a-HfO$_2$ (6.7 OH/nm²), reaction O-H* + B2H6 → O-B2H5* + H2, simulation cell cross-section 1.19 nm² | rev-vdW-DF2//r2SCAN+rVV10 (remark: r2SCAN+rVV10 missed its lab check on barriers; a lower path may exist; one patch of a glass that a learned potential made; other bonds change too) | activation barrier relative to the adsorbed state 0.71 eV | ΔE$_{TS}$ (vs. separated reactants) 0.23 eV | highest energy barrier from a minimum lying on the path itself 1.04 eV
bare W(110), reaction Hf(MeCp)2Me(OMe) → C14H19HfO* + H* (by C-H scission; Hf(MeCp)2Me(OMe) = methoxo(methyl)bis(methylcyclopentadienyl)hafnium), 1.13 nm² cell | rev-vdW-DF2//r2SCAN+rVV10 (remark: r2SCAN+rVV10 missed its lab check on barriers; crowded by its periodic images) | ΔE$_{TS}$ (vs. separated reactants) -2.39 eV